Computed values

We ran PET-OMAD-S (machine-learned potential) on TiRuZnSn [I-4m2] and found that its elastic modulus C44 is 33.60 GPa, its isotropic Poisson ratio (VRH) is 0.410, its polycrystalline longitudinal sound velocity is 4.656 km s⁻¹, its aggregate shear-wave velocity V_S is 1.819 km s⁻¹ and its Debye temperature derived from elastic moduli is 245.8 K. When HfZrCN [P4/mmm] is calculated with PET-OMAD-S (machine-learned potential), the elastic modulus C44 is 130.4 GPa, the isotropic Poisson ratio (VRH) is 0.223, the polycrystalline longitudinal sound velocity is 6.645 km s⁻¹, the aggregate shear-wave velocity V_S is 3.968 km s⁻¹ and the Debye temperature derived from elastic moduli is 571.0 K. When InAl₄P₃As₂ [R3m] is calculated with GFN1-xTB (tight binding), the elastic modulus C44 is 22.01 GPa, the isotropic Poisson ratio (VRH) is 0.321, the empirical Vickers hardness estimate is 4.116 GPa, the polycrystalline longitudinal sound velocity is 5.479 km s⁻¹, the aggregate shear-wave velocity V_S is 2.814 km s⁻¹ and the Debye temperature derived from elastic moduli is 332.6 K. When VTiCN [I4₁md] is calculated with SevenNet-l3i5 (machine-learned potential), the elastic modulus C44 is 90.93 GPa, the isotropic Poisson ratio (VRH) is 0.295, the polycrystalline longitudinal sound velocity is 8.780 km s⁻¹, the aggregate shear-wave velocity V_S is 4.733 km s⁻¹ and the Debye temperature derived from elastic moduli is 744.7 K. When BaCd₂Sb [P4mm] is calculated with HSE06, the elastic modulus C44 is 9.50 GPa. We ran MACE-MPA-0 (machine-learned potential) on VCrNi₈ [P4/m] and found that its elastic modulus C44 is 131.7 GPa, its isotropic Poisson ratio (VRH) is 0.303, its polycrystalline longitudinal sound velocity is 6.200 km s⁻¹, its aggregate shear-wave velocity V_S is 3.297 km s⁻¹ and its Debye temperature derived from elastic moduli is 491.1 K. We ran PET-OMat-S (machine-learned potential) on LuGaSe₂ [R-3m] and found that its elastic modulus C44 is 28.34 GPa, its isotropic Poisson ratio (VRH) is 0.235, its polycrystalline longitudinal sound velocity is 3.408 km s⁻¹, its aggregate shear-wave velocity V_S is 2.007 km s⁻¹ and its Debye temperature derived from elastic moduli is 223.7 K. When YHfNi [P4/nmm] is calculated with PET-OMat-S (machine-learned potential), the elastic modulus C44 is 26.37 GPa, the isotropic Poisson ratio (VRH) is 0.326, the polycrystalline longitudinal sound velocity is 3.923 km s⁻¹, the aggregate shear-wave velocity V_S is 1.995 km s⁻¹ and the Debye temperature derived from elastic moduli is 238.8 K. When AgGeP₂ [I-42d] is calculated with MACE-MPA-0 (machine-learned potential), the elastic modulus C44 is 27.59 GPa, the isotropic Poisson ratio (VRH) is 0.351, the polycrystalline longitudinal sound velocity is 4.298 km s⁻¹, the aggregate shear-wave velocity V_S is 2.062 km s⁻¹ and the Debye temperature derived from elastic moduli is 248.4 K. We ran MACE-MPA-0 (machine-learned potential) on Ag₅Sn [R32] and found that its elastic modulus C44 is 18.45 GPa, its isotropic Poisson ratio (VRH) is 0.366, its polycrystalline longitudinal sound velocity is 3.057 km s⁻¹, its aggregate shear-wave velocity V_S is 1.407 km s⁻¹ and its Debye temperature derived from elastic moduli is 177.0 K. We ran MACE-MPA-0 (machine-learned potential) on Mn₃HgTe₄ [R3m] (remark: not the ground state) and found that its elastic modulus C44 is 11.52 GPa, its isotropic Poisson ratio (VRH) is 0.353, its polycrystalline longitudinal sound velocity is 3.317 km s⁻¹, its aggregate shear-wave velocity V_S is 1.581 km s⁻¹ and its Debye temperature derived from elastic moduli is 163.3 K. When Mg₃Cu₂In [P4/mmm] is calculated with MACE-MPA-0 (machine-learned potential), the elastic modulus C44 is 27.38 GPa, the isotropic Poisson ratio (VRH) is 0.296, the polycrystalline longitudinal sound velocity is 4.076 km s⁻¹, the aggregate shear-wave velocity V_S is 2.195 km s⁻¹ and the Debye temperature derived from elastic moduli is 277.8 K. We ran SevenNet-l3i5 (machine-learned potential) on Mg2Hg3Te5 [I-4m2] and found that its elastic modulus C44 is 16.81 GPa, its isotropic Poisson ratio (VRH) is 0.345, its polycrystalline longitudinal sound velocity is 2.892 km s⁻¹, its aggregate shear-wave velocity V_S is 1.408 km s⁻¹ and its Debye temperature derived from elastic moduli is 142.4 K. When CuAu₂AsTe₄ [I-42m] is calculated with MACE-MPA-0 (machine-learned potential), the elastic modulus C44 is 7.59 GPa, the isotropic Poisson ratio (VRH) is 0.447, the polycrystalline longitudinal sound velocity is 2.597 km s⁻¹, the aggregate shear-wave velocity V_S is 0.806 km s⁻¹ and the Debye temperature derived from elastic moduli is 87.60 K. When Hf2CrN [P63/mmc] is calculated with MACE-MPA-0 (machine-learned potential) (remark: not the ground state), the elastic modulus C44 is 34.90 GPa, the isotropic Poisson ratio (VRH) is 0.309, the polycrystalline longitudinal sound velocity is 4.179 km s⁻¹, the aggregate shear-wave velocity V_S is 2.196 km s⁻¹ and the Debye temperature derived from elastic moduli is 295.8 K. When Au₃NbSe₃Te [R3m] is calculated with PET-OMAD-S (machine-learned potential), the elastic modulus C44 is 18.12 GPa, the isotropic Poisson ratio (VRH) is 0.305, the polycrystalline longitudinal sound velocity is 2.451 km s⁻¹, the aggregate shear-wave velocity V_S is 1.298 km s⁻¹ and the Debye temperature derived from elastic moduli is 142.3 K.